Computed values

Sc substituting for Al at the Σ3 (112)[1-10] symmetric tilt grain boundary in L12 Al3Sc (0.61 solute atoms per nm²) was studied in r2SCAN (remark: not checked against measurements), where its lowest segregation energy relative to the same kind of site in bulk Al3Sc (negative if bound) equals -1.89 eV.